Calculated properties

[LDA] monoclinic Y4Hf5N10 (P2/m, no. 10): bulk modulus B_0 = 208 GPa
[r2SCANh] Cs2ZrTi3O9 (P63/m): theoretical VBM–CBM gap = 5.4 eV
[HSE06] NiGaS2Cl (R3m): theoretical minimum direct band gap = 3.01 eV
[r2SCAN+rVV10] monoclinic HgCdP4 (Pc, no. 7): shear modulus of elasticity = 31 GPa, Young's modulus (Y) = 80 GPa
[r²SCAN] orthorhombic Rb3NbO4 (Pnma, no. 62): mass density = 3.96 g cm⁻³, energy relative to the most stable decomposition products = -127 meV/atom, E_coh = 4.86 eV per atom
[PBEsol] monoclinic SrGeO2 (P21/m, no. 11): volume per atom = 18 A^3/atom
[r²SCAN] monoclinic RbZr2S4 (P21/m, no. 11): ΔE_f = -1.9 eV per atom
[r²SCAN] trigonal Y2ThO4ClF (01-13) (P-3m1, no. 164): surface energy σ = 0.7 J/m2
[r²SCAN] InAlWO6 (P321): high-frequency dielectric constant ε_∞ (r2SCAN) = 4.70
[r²SCAN] tetragonal LaPd3Si (101) (P4/nmm, no. 129): electron work function = 3.8 eV
[r²SCAN] orthorhombic MgZnO2 (010) (Pmc21, no. 26): surface energy σ = 1.2 J/m2
[r²SCAN] tetragonal Ta4ReC4 (I4/m, no. 87): bulk modulus B_0 = 305 GPa
[r²SCAN] rhombohedral Sr2Hf3N5 (R-3m, no. 166): E_surf for the lowest-energy termination of the most easily formed face = 1.09 J/m2, work function of the most stable termination of the lowest-energy surface = 3.26 eV
[r²SCAN] orthorhombic Li4ZnTeO6 (010) (Fdd2, no. 43): surface energy σ = 1.1 J/m2
[r²SCAN] triclinic Zn7GeRuMo15O56 (P1, no. 1) (remark: the magnetic order is undecided): site magnetic moment (max.) = 0.95 Bohr magnetons, magnetization = 0.02 T, energy gain of the FM state over the most stable alternative spin configuration = -0.1 meV per magnetic atom
[r²SCAN] RbGaPo2 (C2/c): mass density = 5.72 g cm⁻³, energy relative to the most stable decomposition products = 21 meV/atom, E_coh = 2.63 eV per atom
[HSE06+D3] monoclinic Sn2OI2 (C2/m, no. 12): volume per atom = 30 A^3/atom
[r²SCAN] orthorhombic LiPtRhO4 (Imma, no. 74): bulk modulus B_0 = 122 GPa
[HSE06, as a correction to r2SCAN+rVV10] rhombohedral CuIn2Al2F15 (10-110) (R-3c, no. 167): HSE06 ionisation potential (IP) = 12.07 eV, HSE06 electron affinity of the most stable surface = 7.98 eV
[r²SCAN] monoclinic CaScInTeSe6 (C2, no. 5): total magnetic moment per atom = 0.0 Bohr magnetons per atom
[HSE06 with spin-orbit coupling where it matters, at 300 K] MgZnAl2GeTe3 (Pc): HSE06 hole DOS mass = 0.58 m_e
[r2SCAN+rVV10] α-Y2Si2O7: ΔE_f = -3.5 eV per atom
[r2SCAN+rVV10] monoclinic NaBiO3 (C2/m, no. 12): theoretical VBM–CBM gap = 1.6 eV; vs measured: NaBiO3 (R-3): band gap = 2.62 eV
[r²SCAN] hexagonal Hf4SiN3 (P63/mmc, no. 194): total magnetic moment per atom = 0.0 Bohr magnetons per atom